[r2SCAN] tetragonal Sr2Mn2NiSb4 (P4mm): energy gain of the FM state over the most stable alternative spin configuration = -234 meV per magnetic atom
[r2SCAN+U] tetragonal Rb2FeCl5 (P4/mmm): energy gain of the FM state over the most stable alternative spin configuration = -106 meV per magnetic atom
[r2SCAN] antiperovskite Mn3IrN (Pm-3m): energy gain of the FM state over the most stable alternative spin configuration = -235 meV per magnetic atom
[r2SCAN] orthorhombic CoMnSi2N4 (P2221): energy gain of the FM state over the most stable alternative spin configuration = -295 meV per magnetic atom
[r2SCAN+U+rVV10] trigonal MnNbI6 (P-31m) (remark: the magnetic order is undecided): energy gain of the FM state over the most stable alternative spin configuration = 0.0 meV per magnetic atom
[r2SCAN] cubic Fe4Pt9Au3 (Pm-3m): energy gain of the FM state over the most stable alternative spin configuration = -91 meV per magnetic atom
[r2SCAN+U] YCrO4 (I41/a) (remark: the magnetic order is undecided): energy gain of the FM state over the most stable alternative spin configuration = -0.4 meV per magnetic atom
[r2SCAN+rVV10] FeRuF6 (R-3): energy gain of the FM state over the most stable alternative spin configuration = -10 meV per magnetic atom
[r2SCAN+U] monoclinic Ca2CoFeO6 (P21/c): energy gain of the FM state over the most stable alternative spin configuration = 16.6 meV per magnetic atom
[r2SCAN] trigonal Mn2VF6 (P-31m): energy gain of the FM state over the most stable alternative spin configuration = -17 meV per magnetic atom
[r2SCAN+U] NiCoF6 (P-1): energy gain of the FM state over the most stable alternative spin configuration = -51 meV per magnetic atom
[r2SCAN] orthorhombic Tl4CuO2I2 (Ibam): energy gain of the FM state over the most stable alternative spin configuration = -15.2 meV per magnetic atom
[r2SCAN] GdLu2ScAl4 (P4/mmm): energy gain of the FM state over the most stable alternative spin configuration = 2 meV per magnetic atom
[r2SCAN] NiMn2Cr2O8 (C2/m): energy gain of the FM state over the most stable alternative spin configuration = -44 meV per magnetic atom
[r2SCAN] tetragonal Sm2V2O3S2 (I4/mmm) (remark: 4f moments left out): energy gain of the FM state over the most stable alternative spin configuration = -412 meV per magnetic atom
[r2SCAN+rVV10] monoclinic K2CuPdCl6 (P21/m): energy gain of the FM state over the most stable alternative spin configuration = -7 meV per magnetic atom
[r2SCAN+U] orthorhombic Sr2Co2O5 (Pmc21): energy gain of the FM state over the most stable alternative spin configuration = -171 meV per magnetic atom
[r2SCAN+U+rVV10] monoclinic VBr3 (C2/c): energy gain of the FM state over the most stable alternative spin configuration = -37 meV per magnetic atom
[r2SCAN] NiRhO3 (R-3): energy gain of the FM state over the most stable alternative spin configuration = 71.4 meV per magnetic atom
[r2SCAN] orthorhombic Y3Fe4Ni2Ge3Si3 (Imm2): energy gain of the FM state over the most stable alternative spin configuration = -13 meV per magnetic atom
[r2SCAN] BeMn2N2 (I4/mmm): energy gain of the FM state over the most stable alternative spin configuration = -565 meV per magnetic atom
[r2SCAN+U] orthorhombic V2SiO5 (Fddd): energy gain of the FM state over the most stable alternative spin configuration = -101 meV per magnetic atom
[r2SCAN] tetragonal MnNi2Pd (P4/mmm): energy gain of the FM state over the most stable alternative spin configuration = 111 meV per magnetic atom
[r2SCAN+U] monoclinic NaMnB2O5 (C2/c): energy gain of the FM state over the most stable alternative spin configuration = 0.6 meV per magnetic atom